Simulation summary

When Ge2N2O (space group Cmc21) is calculated with r2SCAN, the shear modulus (Hill average) is 65.77 GPa and the Young's modulus (Hill average) is 157.0 GPa.
We ran MACE-MPA-0 (machine-learned potential) on GaAl<sub>2</sub>Li<sub>3</sub>O<sub>6</sub> (space group C2/m) and found that its shear modulus (Hill average) is 95.94 GPa, its Young's modulus (Hill average) is 237.4 GPa, its highest zone-centre vibration of the computed cell is 643.6 cm⁻¹ and its energy of mixing from LiAlO2 and LiGaO2 in the R-3m structure is 3.080 meV/atom.
When LaTh2Ir3Cd3 (space group Amm2) is calculated with PET-OMat-S (machine-learned potential), the shear modulus (Hill average) is 30.56 GPa, the Young's modulus (Hill average) is 83.78 GPa, the highest zone-centre vibration of the computed cell is 166.0 cm⁻¹, the energy of mixing from ThIrCd and LaIrCd in the P-62m structure is -8.457 meV/atom, the Poisson's ratio (Hill average) is 0.371 and the longitudinal speed of sound in a polycrystal is 3.495 km/s.
When VSiC<sub>2</sub> (space group P3m1) is calculated with MACE-MPA-0 (machine-learned potential), the shear modulus (Hill average) is 62.07 GPa, the Young's modulus (Hill average) is 167.1 GPa, the elastic constant C11 is 291.4 GPa, the elastic constant C12 is 121.7 GPa, the elastic constant C13 is 127.3 GPa and the elastic constant C33 is 292.8 GPa.
We ran PET-OMat-S (machine-learned potential) on SnMgCTe (space group R3m) and found that its shear modulus (Hill average) is 24.63 GPa, its Young's modulus (Hill average) is 64.01 GPa, its elastic constant C11 is 94.37 GPa, its elastic constant C12 is 32.34 GPa, its elastic constant C13 is 25.56 GPa and its elastic constant C33 is 125.6 GPa.
We ran PBE on HgZn2S2Se (space group P3m1) and found that its shear modulus (Hill average) is 21.85 GPa, its Young's modulus (Hill average) is 58.03 GPa, its elastic constant C11 is 81.24 GPa, its elastic constant C12 is 40.17 GPa and its elastic constant C13 is 37.78 GPa.
We ran PET-MAD-S 1.6 (machine-learned potential) on ZrHfN<sub>2</sub> (space group P-6m2) and found that its shear modulus (Hill average) is 172.2 GPa, its Young's modulus (Hill average) is 411.2 GPa, its elastic constant C11 is 462.9 GPa, its elastic constant C12 is 87.93 GPa, its elastic constant C13 is 101.2 GPa and its elastic constant C33 is 514.2 GPa.
We ran PET-OMAD-S (machine-learned potential) on V<sub>3</sub>Nb<sub>2</sub>TaN<sub>6</sub> (space group P-6m2) and found that its shear modulus (Hill average) is 222.5 GPa, its Young's modulus (Hill average) is 538.2 GPa, its elastic constant C11 is 581.3 GPa, its elastic constant C12 is 155.7 GPa, its elastic constant C13 is 140.0 GPa and its elastic constant C33 is 757.7 GPa.
When GaAl<sub>2</sub>InAs<sub>2</sub>Sb<sub>2</sub> (space group Pm) is calculated with PET-OMAD-S (machine-learned potential), the shear modulus (Hill average) is 27.00 GPa, the Young's modulus (Hill average) is 69.50 GPa, the highest zone-centre vibration of the computed cell is 343.9 cm⁻¹ and the energy of mixing from InGa3As2Sb2 and InAl3As2Sb2 in the Pm structure is 3.670 meV/atom.
We ran LDA on LiNa<sub>3</sub>Cl<sub>4</sub> (space group Pm-3m) and found that its shear modulus (Hill average) is 19.76 GPa, its Young's modulus (Hill average) is 49.71 GPa, its Poisson's ratio (Hill average) is 0.258, its longitudinal speed of sound in a polycrystal is 5.103 km/s, its transverse speed of sound in a polycrystal is 2.915 km/s and its elastic Debye temperature is 358.7 K.
We ran PET-OMat-S (machine-learned potential) on Co2PtCu (space group Pmmm) and found that its shear modulus (Hill average) is 81.66 GPa, its Young's modulus (Hill average) is 213.5 GPa, its Poisson's ratio (Hill average) is 0.307, its longitudinal speed of sound in a polycrystal is 4.837 km/s, its transverse speed of sound in a polycrystal is 2.553 km/s and its elastic Debye temperature is 366.4 K.
We ran SevenNet-0 (machine-learned potential) on LaYSc2O6 (space group Pmn21) and found that its shear modulus (Hill average) is 71.08 GPa, its Young's modulus (Hill average) is 184.5 GPa, its highest zone-centre vibration of the computed cell is 623.8 cm⁻¹, its energy of mixing from LaScO3 and YScO3 in the Pnma structure is 5.63 meV/atom, its Poisson's ratio (Hill average) is 0.298 and its longitudinal speed of sound in a polycrystal is 6.860 km/s.
When SnTi<sub>2</sub>Sr<sub>2</sub>BaO<sub>9</sub> (space group P3m1) is calculated with MACE-MPA-0 (machine-learned potential), the shear modulus (Hill average) is 95.30 GPa, the Young's modulus (Hill average) is 238.2 GPa, the highest zone-centre vibration of the computed cell is 761.5 cm⁻¹, the Poisson's ratio (Hill average) is 0.250, the longitudinal speed of sound in a polycrystal is 7.075 km/s and the transverse speed of sound in a polycrystal is 4.085 km/s.
We ran GFN1-xTB (tight binding) on Al<sub>2</sub>Ga<sub>2</sub>AsP<sub>3</sub> (space group Fmm2) and found that its shear modulus (Hill average) is 35.03 GPa, its Young's modulus (Hill average) is 88.34 GPa, its energy of mixing from GaAlAs2 and GaAlP2 in the P-4m2 structure is -20.66 meV/atom, its Poisson's ratio (Hill average) is 0.261, its Vickers hardness (empirical estimate) is 5.289 GPa and its longitudinal speed of sound in a polycrystal is 5.639 km/s.
We ran GFN1-xTB (tight binding) on diamond (carbon) and found that its shear modulus (Hill average) is 508.3 GPa, its Young's modulus (Hill average) is 1156 GPa, its elastic constant C11 is 1068 GPa, its elastic constant C12 is 261.2 GPa, its elastic constant C44 is 593.3 GPa and its Poisson's ratio (Hill average) is 0.137. Experiment gives it a shear modulus of 535 GPa (diamond, isotropic average), a Young's modulus of 1000 GPa (diamond, type IIa), a C11 of 1079 GPa (cubic, single crystal), a C12 of 125.2 GPa (diamond), a C44 of 576 GPa (diamond, 300 K) and a Poisson's ratio of 0.07 (diamond, indenter).
When Cu<sub>3</sub>InO<sub>2</sub> (space group R-3m) is calculated with SevenNet-0 (machine-learned potential) (remark: doubtful: it relaxed to a cell whose proportions differ from the given one's by over 8%), the shear modulus (Hill average) is 14.80 GPa, the Young's modulus (Hill average) is 41.70 GPa, the elastic constant C11 is 100.7 GPa, the elastic constant C12 is 57.69 GPa, the elastic constant C13 is 61.30 GPa and the elastic constant C33 is 132.1 GPa.